PBE predicts that Sn2GeSiO8 [Pmmm] (+2% biaxial strain in the (100) plane) has an electron effective mass of 0.19 mₑ.
rVV10 gives CdI2-type magnesium diiodide (ε<sub>biax</sub> = -1.6% in the (0001) plane) a lowest Γ-point phonon frequency excluding acoustic modes (imaginary reported as negative) of 63.83 cm⁻¹.
rigid-ion Morse (force field) predicts that ZrGeSi2O8 [C2] has an average volume per atom of 16 Å³ per atom.
r2SCAN predicts that NaHgCl<sub>3</sub> (sodium trichloromercurate) [Pm-3m, #221] has an average volume per atom of 29 Å³ per atom.